First-principles data

Within LDA, LuZrGe (lutetium zirconium germanide) (space group P4/nmm, No. 129) (lattice parameters set to ScZrGe values) is found to have a density of states within about 0.2 eV of the Fermi energy of 0.753 states/eV per atom.

Within r2SCAN-L, In2GeS (space group R-3m, No. 166) is found to have a density of states within about 0.2 eV of the Fermi energy of 0.419 states/eV per atom and an average Fermi velocity of 7.560 10⁵ m/s.